rock-salt sodium chloride in Fm-3m, at 6 GPa by PBEsol (remark: doubtful) → κl,avg (300 K) 14.23 W m-1 K-1, average lattice thermal conductivity of the isotopically pure crystal at room temperature 14.57 W m-1 K-1 [experiment: NaCl (rock salt, Fm-3m) at ambient pressure: thermal conductivity = 6.4 W/(m K) (298 K)]
NbMo2CN2 in P3m1, on the lattice of Ta2NbCN2 by PBEsol → avg. NN distance rNN 2.203 angstrom, average distance from the Mo site to its 6 nearest neighbors 2.199 angstrom